| compound | space group | case | functional | remark | result |
|---|---|---|---|---|---|
| La0.625Bi0.375VO4 | I41/amd | random alloy | r2SCAN meta-GGA | - | mixing energy 3.1 meV/atom; interaction parameter 0.080 eV per shared site; density 5.21 g/cm³; volume above Vegard's law 0.1 % |
| ordered Sr0.5Ca0.5CO3 | Pmc21 | native O interstitial (O_i), under the most favorable growth conditions for the defect | r²SCAN with HSE06 band edges | - | formation energy with Fermi level in mid gap 1.37 eV |
| ordered Sr0.8Ca0.2O | I4/m | native Sr interstitial (Sr_i) | r²SCAN with HSE06 band edges | further charges may be stable | transition level above valence band (+2/0) 4.71 eV; transition level below conduction band (+2/0) 0.18 eV |
| ScCo6Al5 | Cmmm | (021) surface, ending in Sc over Co and, on the other side, ending in Co over Al, Co and Al | r2SCAN meta-GGA | - | mean surface energy 2.40 J/m²; mean tensile surface stress averaged over directions 1.9 N/m |